Sc₆Ir₃CuAg₂ in Immm, orthorhombic was studied in DFT (r2SCAN), where its mean bond length at the Ag site for 8-fold coordination equals 2.856 Å. Within DFT (PBEsol), Na2AgAuF4 in Pm is found to have a mean bond length at the Ag site for 8-fold coordination of 2.670 Å and a mean bond length at the Au site for 8-fold coordination of 2.694 Å.